* chalcopyrite silver gallium ditelluride, +3% biaxial strain parallel to (110): rev-vdW-DF2 total energy per atom referenced to zero strain 11.74 meV atom⁻¹, mean biaxial stress (tension positive) 1.966 GPa
* A15 elemental iron (#223), -1.2% biaxial strain parallel to (001): MACE-MPA-0 (machine-learned potential) total energy per atom referenced to zero strain 3.284 meV atom⁻¹, mean biaxial stress (tension positive) -3.785 GPa
* 4H-zinc(II) sulfide (#186), ε = +1% along [0001], all other strain components zero: Stillinger-Weber (force field) total energy per atom referenced to zero strain 0.638 meV atom⁻¹, uniaxial stress σ (positive in tension) 1.068 GPa
* B5N3PAs (#44), [001], [100] shear strain component = +1.5%: r2SCAN total energy per atom referenced to zero strain 1.450 meV atom⁻¹, shear stress component 3.719 GPa